Crystal & Space group & Case & Method & Remark & Result \\
\hline
MoSSe & - & two-dimensional (2D) nanosheet, +1% biaxial strain in its plane & HSE06@PBE & doubtful & ionization energy 6.15 eV \\
alpha-Ga2O3 & R-3c & +2.4% uniaxial strain along [11-20], other dimensions held & PBEsol & - & energy relative to the unstrained cell 5.598 meV/atom; uniaxial stress, positive in tension 8.737 GPa \\
MgZnPI & P3m1 & -0.8% biaxial strain in the (0001) plane & PET-OMat-S (machine-learned potential) & - & energy relative to the unstrained cell 1.121 meV/atom; mean in-plane stress, positive in tension -0.776 GPa \\
Ca2PbO4 & Pbam & - & RPBE & - & mean electron mass 0.39 m_e \\
GaAl2BSb4 & P3m1 & - & PET-MAD-S 1.6 (machine-learned potential) & - & bulk modulus 57 GPa \\
MnFeNi2 & I-4m2 & +3.6% biaxial strain in the (001) plane & PBE & not the ground state & net moment 1.78 μB/atom \\
In2Cu & Fm-3m & at 20 GPa, started as I4/mmm & LDA & - & calculated band gap 0.00 eV \\
ordered Mg0.25Cd0.5Zn0.25O & Pm & +3% uniaxial strain along [001] & MACE-MPA-0 (machine-learned potential) & - & energy relative to the unstrained cell 3.497 meV/atom; uniaxial stress, positive in tension 2.626 GPa \\